* ZB ZnS(110) at a coverage of 1 H₂S per top-layer Zn (2/3 as H₂S*, 1/3 as SH* + H*), band of the wag of SH2 bonded to Zn (the highest in wavenumber of 3 such; one mode per cell) at the reacting site after the step S-H* + MoO2Cl2 → S-MoO2Cl* + HCl, 1.2 nm² per periodic cell: r2SCAN+rVV10 (remark: the product may have lower forms) harmonic frequency 611 cm⁻¹, harmonic wavenumber with deuterium substituted for hydrogen 444 cm⁻¹
* OH on O/Ir(211) at an O precoverage of 9.1 atoms/nm², slab cell with a surface area of 1.09 nm²: optB88-vdW//rev-vdW-DF2 (remark: the same calculation in rev-vdW-DF2 missed its lab check on clean surfaces; the layer rearranges into a higher form than its reference, and a lower one may exist; the layer has a lower arrangement that the search missed; the search may have missed a lower arrangement of the layer) ΔEf [H₂O(g)/H₂(g) reference] 0.11 eV, weakening of adsorption relative to the clean surface (positive if weaker) 0.82 eV
* AlCl₃ on the Al/Cu-terminated η2-CuAl(001) surface, with a the longest and b the shortest cell axis: rev-vdW-DF2 closest Al(ads)–Cu(surf) contact 2.35 angstrom, nearest-neighbor distance from adsorbate Al to surface Al 3.02 angstrom, closest Cl(ads)–Al(surf) contact 2.38 angstrom, longest intra-adsorbate Al-Cl bond length 2.33 angstrom
* a free-standing (110) film of 6 cation layers cut from rutile (P42/mnm) TiO2, 2×1 cell, bare, doped with 2 N for O and 1 O vacancy per 38 Å² cell, dopants in the middle layers: r2SCAN+rVV10 (remark: not checked against measurements) mean per-bond change in bond vector at large distances from the dopants 0.02 angstrom
* AlN, N-on-Al antisite (NAl), charge +3, Cs symmetry, atom: the defect's N, with 3 N as neighbours: r2SCAN Einstein frequency along the stiffest axis (all other atoms fixed) 951 cm⁻¹, single-atom vibrational frequency along the axis of intermediate stiffness with all other atoms frozen 868 cm⁻¹, single-atom vibrational frequency in the softest direction with all other atoms frozen 675 cm⁻¹
* NaCl-type GaN with 6.25% Mg and 2.08% Mo substitution on the cation sublattice, relaxed lattice parameters and positions (zero stress), one Ga₄₄Mg₃MoN₄₈ SQS, no configurational averaging: r2SCAN (remark: not checked against measurements) cell parameter a 4.233 angstrom
* a-InGaZnO₄ (cooling rate 3 K/ps), O atom (of a hydroxyl; neighbours Ga at 1.94 Å (which has 5 O), In at 2.29 Å (6 O), In at 2.62 Å (6 O); H at 0.972 Å; 0.97 Å from the defect) at interstitial H (charge +1; as a hydroxyl; nearest metals Ga at 2.5 Å, In at 2.7 Å, Ga at 2.9 Å, In at 3.1 Å and Zn at 3.1 Å): r2SCAN ΔSCF (remark: a learned potential made the glass; without the cell's charged background, about 0.2 eV higher per unit of positive charge) XPS chemical shift ΔEb of the O 1s level relative to its mean in the defect-free film 1.38 eV
* gaseous Mo(CO)(NH3), name: ammine(carbonyl)molybdenum: G0W0@ωB97X-D3(BJ)//ωB97X-D3(BJ) (remark: not checked against measurements) IE of occupied level 1, numbered from the top with degenerate levels merged 5.4 eV, IE of occupied level 2, numbered from the top with degenerate levels merged 6.5 eV, IE of occupied level 3, numbered from the top with degenerate levels merged 6.7 eV, IE of occupied level 4, numbered from the top with degenerate levels merged 7.1 eV, IE of occupied level 5, numbered from the top with degenerate levels merged 7.3 eV, IE of occupied level 6, numbered from the top with degenerate levels merged 12.5 eV
* surface reaction NiCl₂(ads) + H(ads) → NiCl(ads) + HCl(ads) on Ni(111): rev-vdW-DF2 (remark: this method puts whole depositions too far uphill) surface reaction energy ΔE, each adsorbate in its own cell 1.83 eV
* amorphous In2O3, In atom (bonded to 5 O; 2.73 Å from the defect) at interstitial H (charge -1; as a hydroxyl; nearest metals In at 2.5 Å, In at 2.6 Å, In at 2.6 Å, In at 2.7 Å and In at 3.0 Å): r2SCAN (remark: such values missed their lab check, which had only other elements; a learned potential made the glass; it may ionize in a larger cell; metals trap two of the electrons, and in HSE06 such forms are almost never as stable as charge +1; includes a lasting rearrangement of the glass) QCC C_Q for In-115 -208 MHz, ηQ 0.77
* reaction Ru(CH3)Cp(CO)2* → Ru(cyclo[CCHCHCHCH])(CH3)(CO)2* + H* on Ru(0001) precovered with 10.1 O per nm², slab cell with a surface area of 1.59 nm²: r2SCAN+rVV10//rev-vdW-DF2 (remark: the same calculation in rev-vdW-DF2 missed its lab check on clean surfaces' barriers) ETS − EIS, with the adsorbed reactant as initial state 1.67 eV
* hydroxylated α-cristobalite SiO₂(101) (single silanols, 4.9 OH/nm²), band of the O-H stretch of hydrogen-bonded OH bonded to Si (one mode per cell) at the reacting site after the step O-SiMe3* + MgCp2 → O-Mg(C5H5)* + Si(C5H5)Me3 (earlier: SiMe3(NMe2) binds at O-H and loses NMe2 as HNMe2), 1.6 nm² per periodic cell: r2SCAN+rVV10 (remark: the product may have lower forms) ⟨d⟩ of the stretching bonds 0.975 angstrom, bond-parallel Cartesian force constant k∥ between the two bonded atoms 44.2 eV/Å², H···O hydrogen bond distance 2.14 angstrom
* uncoated θ-TaN(0001) whose outermost layer is Ta, ordered monolayer of the carboxylic acid C7H6O2 (R-COOH → RCOO* + ½ H2, R = phenyl), areal density 3.36 nm⁻², 1-molecule supercell: BEEF-vdW on rev-vdW-DF2 geometries (remark: this kind of calculation missed its lab check; such changes were mostly too negative; a carboxylate has bent over, and binds through its carbon too) ΔΦ -1.86 eV
* amorphous In-Ga-Zn-O (In:Ga:Zn = 3:1:2), In atom (bonded to 5 O; 3.25 Å from the defect) at an O vacancy holding two H (charge +2; as one H on metal and a hydroxyl; the missing O was bonded to 1 In and 2 Zn; nearest metals Zn at 1.9 Å, Zn at 2.0 Å, In at 2.1 Å, In at 3.3 Å and Ga at 3.4 Å): HSE06 on r2SCAN geometries (remark: such values missed their lab check, which had only other elements; a learned potential made the glass) QCC C_Q for In-115 -190 MHz
* N-adsorbed Mo(211) (θ = 4.1 N/nm², initially adsorbate-free surface), 0.97 nm² slab cell: r2SCAN+rVV10 (remark: a rebuilt layer, which a real surface needn't reach; r2SCAN+rVV10's magnetism here may be an artefact) broken back-bond count per simulation cell 4
* H transfer to the surface (SiH₂I₂* → SiHI₂* + H*) on the Si-terminated (112) slab of tetragonal MoSi₂ with a preadsorbed F layer of 14.5 atoms nm⁻², slab cell with a surface area of 1.24 nm²: rev-vdW-DF2 (remark: the layer has a lower arrangement that the search missed; the surface itself rearranges; the layer rearranges into a higher form than its reference, and a lower one may exist; may include a further rebuilding of the surface) r(Si···H) of the scissile bond in the transition structure 1.98 angstrom, abs(ν_imag) at the TS, rigid slab 733 cm⁻¹, q_ads(TS), net Bader charge -0.10 e, ZPVE correction to the forward barrier height -0.07 eV
* the reaction Al(CH3)3* → Al(CH3)2* + CH3* on Al-terminated γ-TiAl(110) precovered with 6.6 I per nm², 1.37 nm² cell: rev-vdW-DF2 (remark: this method missed its lab check on clean surfaces' barriers; the saddle has no imaginary mode on a rigid slab; the surface itself rearranges; the layer rearranges into a higher form than its reference, and a lower one may exist; may include a further rebuilding of the surface; getting through the layer probably has a higher barrier; it binds differently on the clean surface) transition-state energy relative to that on the clean surface, both referenced to the gas phase 2.13 eV
* indium gallium oxide (amorphous, 3 In per 1 Ga), In atom (bonded to 5 O and 1 H; to 5 O without the defect; 2.03 Å from the defect) at interstitial H (charge -1; as H on metal; nearest metals In at 1.9 Å, In at 2.0 Å, Ga at 2.7 Å, In at 3.2 Å and In at 3.2 Å): r2SCAN (remark: not checked against measurements; a learned potential made the glass; usually not the lowest form at this charge; includes a lasting rearrangement of the glass; without the cell's charged background, about 0.2 eV higher per unit of positive charge; with the core hole its sign may differ) initial-state In 1s binding energy relative to the average for indium in the defect-free film -0.23 eV, In 1s binding energy shift in the initial-state approximation, relative to the same atom without the defect -0.03 eV
* fifth transition state in the aqueous cleavage of the Si-O bond of Si(OH)F2-OSi(OH)3 (a cluster model of SiO2) by two HF, 3 further explicit waters, etchant at 1 mol/L, its parts already together, associative path; at this point: Si-O breaks: B3LYP-D4/C-PCM Si–O(leaving group) distance 3.045 angstrom, magnitude of the unstable-mode frequency 45 cm⁻¹
* V adatom on free-standing 1L 1H-MoTe₂ with one top-face Te atom exchanged for O: HSE06+rVV10 on r2SCAN+rVV10 geometries (remark: not checked against measurements; a trap on the path costs more to leave; from below, a trap on the path costs more to leave) ΔE‡ for downward passage through the sheet, relative to the landing site on the upper face 1.82 eV, activation energy for passing through the sheet from below, starting from the landing site 0.81 eV
* Ti(0001) with 3.4×10¹⁴ cm⁻² I adsorbed on the terrace, etch step *TiI2 + *I → TiI3(g) (the Ti is an adatom, and takes I from the terrace), 1.19 nm² slab cell: transition-state theory on rev-vdW-DF2//r2SCAN+rVV10 (remark: not checked against measurements; its electronic state is in doubt; r2SCAN+rVV10's magnetism here may be an artefact; the products lie above the transition state; the saddle may be that of another motion) log10(k [s⁻¹]) of the activated step at 25 °C 5.1, log10(k [s⁻¹]) of the activated step at 250 °C 8.2, log10(k [s⁻¹]) of the activated step at 600 °C 9.9
* Si impurity replacing Hf at the 180° DW on (010) in the polar o-phase (Pca2_1) of Hf₀.₅Zr₀.₅O₂, with the tetragonal pattern reversed and the polar layers in register, which is locally Pbca, cations ordered in planes that alternate along c, at +1% biaxial strain across the polar axis, charge 0, defect at (0, 0, 0) of the non-polar parent's cell, one defect per 53 Å² of wall, wall moving with oxygen crossing the cation plane: HSE06 on r2SCAN+rVV10 geometries (remark: not checked against measurements) total barrier to moving the same area of domain wall with no defect present 0.897 eV
* V_Al near the interface of coherently strained Al₀.₅Ga₀.₅N on GaN(0001), 1.6 Å from interface 1 toward the Al₀.₅Ga₀.₅N interior, Ga-face ((0001)) GaN abutting Al₀.₅Ga₀.₅N, 4 N neighbour shell: HSE06 (remark: one site in one model; this method missed its lab check) a_iso (14N, atom with the most spin, q = 0) 12.9 MHz
* ZrF₃ adsorbed on Si-terminated ZrSi₂(021) (c < a < b): rev-vdW-DF2 closest Zr(ads)–Si(surf) contact 2.71 angstrom, nearest-neighbor distance from adsorbate Zr to surface Zr 3.39 angstrom, closest F(ads)–Zr(surf) contact 2.28 angstrom, longest intra-adsorbate Zr-F bond length 2.06 angstrom